First-principles data

LaMnFeSi$_{2}$ [I-4m2] | r2SCAN meta-GGA | avg. Bader vol. (La): 20.7 Å³ | avg. Bader vol. (Mn): 13.5 Å³ | avg. Bader vol. (Fe): 14.4 Å³ | avg. Bader vol. (Si): 19.9 Å³
CaCr$_{4}$(PO$_{4}$)$_{4}$ [P1] | r2SCAN+U | avg. Bader vol. (Ca): 12.6 Å³ | avg. Bader vol. (Cr): 9.4 Å³ | avg. Bader vol. (P): 2.8 Å³ | avg. Bader vol. (O): 14.7 Å³
NaVWO$_{6}$ [Cm] | r2SCAN meta-GGA | avg. Bader vol. (Na): 8.5 Å³ | avg. Bader vol. (V): 6.9 Å³ | avg. Bader vol. (W): 9.3 Å³ | avg. Bader vol. (O): 15.2 Å³
Cu2Zn3Ga [C2/m] | r2SCAN meta-GGA | avg. Bader vol. (Cu): 13.1 Å³ | avg. Bader vol. (Zn): 13.4 Å³ | avg. Bader vol. (Ga): 15.1 Å³
Hf$_{3}$NiSi$_{3}$ [C2/m] | r2SCAN meta-GGA | avg. Bader vol. (Hf): 14.3 Å³ | avg. Bader vol. (Ni): 14.0 Å³ | avg. Bader vol. (Si): 18.1 Å³
CrTa$_{2}$O$_{6}$ [C2/m] | r2SCAN+U | avg. Bader vol. (Cr): 10.7 Å³ | avg. Bader vol. (Ta): 9.6 Å³ | avg. Bader vol. (O): 13.7 Å³
YScMg$_{6}$ [P4/mmm] | r2SCAN meta-GGA | avg. Bader vol. (Y): 23.2 Å³ | avg. Bader vol. (Sc): 19.1 Å³ | avg. Bader vol. (Mg): 25.1 Å³
Gd$_{2}$FeCoSi$_{2}$ [P-4m2] | r2SCAN meta-GGA | avg. Bader vol. (Gd): 19.5 Å³ | avg. Bader vol. (Fe): 13.4 Å³ | avg. Bader vol. (Co): 13.6 Å³ | avg. Bader vol. (Si): 21.0 Å³
Li$_{2}$AuTl [F-43m] | r2SCAN meta-GGA | avg. Bader vol. (Li): 3.9 Å³ | avg. Bader vol. (Au): 33.3 Å³ | avg. Bader vol. (Tl): 30.3 Å³
MgNi2Al [Fm-3m] | r2SCAN meta-GGA | avg. Bader vol. (Mg): 4.9 Å³ | avg. Bader vol. (Ni): 18.6 Å³ | avg. Bader vol. (Al): 8.1 Å³
PaMoO5 [C2/c] | r2SCAN meta-GGA | avg. Bader vol. (Pa): 15.7 Å³ | avg. Bader vol. (Mo): 9.3 Å³ | avg. Bader vol. (O): 14.4 Å³
Pb3Cd3(BO3)4 [P63/m] | r2SCAN meta-GGA | avg. Bader vol. (Pb): 25.0 Å³ | avg. Bader vol. (Cd): 14.5 Å³ | avg. Bader vol. (B): 1.7 Å³ | avg. Bader vol. (O): 14.8 Å³